Simulation summary

Q: What does HISS give for Zn_Ti in anatase titanium dioxide (net spin 2 μB at charge +2 and 1 μB at charge +1) (remark: the same atoms are lower as another defect; such values missed their lab check)?
A: The vertical emission energy for radiative electron capture at charge state +2 is 1.68 eV.

Task: estimate the DD-r2SCAN result for Au_Hf in HZO (HfZrO4) [Pc, No. 7] (net spin 0 μB at charge -1 and 1 μB at charge -2) (remark: such values missed their lab check).
Answer: vertical emission energy for radiative electron capture at charge state -1 1.71 eV and Franck-Condon photoionization energy for electron release from charge -2 4.37 eV

Task: estimate the DFT-r2SCAN result for Ge on Ga's site next to Mn on Ga's site in wurtzite GaN [P63mc] (net spin 4 μB at charge +1 and 5 μB at charge 0) (remark: such energies were too low in their lab check).
Answer: vertical emission energy for radiative electron capture at charge state +1 0.72 eV, Franck-Condon photoionization energy for electron release from charge 0 1.91 eV, vertical emission energy for recombination of a valence band hole with the defect in charge state 0 0.45 eV and vertical hole photoionization energy of the defect in charge state +1 1.65 eV

Task: estimate the DD-r2SCAN result for Pd on Ga's site in zinc-blende GaP [F-43m] (net spin 3 μB at charge 0 and 2 μB at charge -1) (remark: the spin is unsure; such values missed their lab check).
Answer: vertical emission energy for radiative electron capture at charge state 0 1.33 eV, Franck-Condon photoionization energy for electron release from charge -1 1.71 eV, vertical emission energy for recombination of a valence band hole with the defect in charge state -1 0.65 eV and vertical hole photoionization energy of the defect in charge state 0 1.02 eV

Task: estimate the HISS result for N on O's site in hexagonal La2O3 [P-3m1] (net spin 1 μB at charge +2 and 0 μB at charge +1) (remark: one charge is never the lowest (negative U); the host also self-traps holes; such values missed their lab check).
Answer: vertical emission energy for recombination of a valence band hole with the defect in charge state +1 1.30 eV and vertical hole photoionization energy of the defect in charge state +2 3.97 eV

Q: What does DD-r2SCAN give for the Ca_Hf–F_i complex in m-hafnium oxide (net spin 0 μB at charge -1 and 1 μB at charge -2) (remark: the same atoms are lower as another defect; a lower electronic state was found; it has rearranged away from the named sites; one charge is never the lowest (negative U); the host also self-traps holes; such values missed their lab check)?
A: The vertical emission energy for recombination of a valence band hole with the defect in charge state -2 is 0.05 eV.

Q: What does DD-r2SCAN give for Cl on O's site in monoclinic ZrO2 [P21/c] (on the O site with 3 Zr neighbours at a mean 2.09 Å, net spin 0 μB at charge +3 and 1 μB at charge +2, in a metastable form at charge +2) (remark: it has rearranged away from the named sites; the same atoms are lower as another defect; one charge is never the lowest (negative U); such values missed their lab check)?
A: The vertical emission energy for radiative electron capture at charge state +3 is 1.44 eV.

Q: What does HISS give for a vacancy of Al in rhombohedral LaAlO3 [R-3c] (net spin 1 μB at charge 0 and 0 μB at charge -1) (remark: the same atoms are lower as another defect; one charge is never the lowest (negative U); such values missed their lab check)?
A: The vertical emission energy for radiative electron capture at charge state 0 is 2.77 eV, the Franck-Condon photoionization energy for electron release from charge -1 is 6.11 eV and the vertical hole photoionization energy of the defect in charge state 0 is 3.39 eV.